First-principles data

At the transition-state theory on optB88-vdW//r2SCAN+rVV10 level, the reaction O-H* + MoO2Cl2 → O-MoO2Cl* + HCl at a full inhibitor layer of acetylacetone (enol) (bound by Hacac + OH* → C5H7O2* + H2O; 0.7 per nm²) on model SiOCH: methylated a-SiO₂, 2.8 Si-CH₃ nm⁻², 1.4 OH nm⁻² (1.45 nm² cell, gas at 10 Pa) (remark: not checked against measurements; one patch of a glass that a learned potential made; the slab may have a lower form; with estimated vibrations) shows a log10 of the net rate per site in s⁻¹, ignoring competing reactions (250 °C) of -13.5, a log10 of the net rate per site in s⁻¹, ignoring competing reactions (400 °C) of -10.6 and a log10 of the net rate per site in s⁻¹, ignoring competing reactions (550 °C) of -8.6.

At the r2SCAN+rVV10 level, the reaction Zn* + 2 iPrOH(g) → Zn vacancy holding 2 H + Zn(OiPr)2(g) at a top Zn atom (originally bonded to 3 O) on pristine wurtzite ZnO(10-10) (1.34 nm² cell) (remark: this method missed its lab check on which materials etch) shows an overall reaction energy per atom removed of 0.80 eV.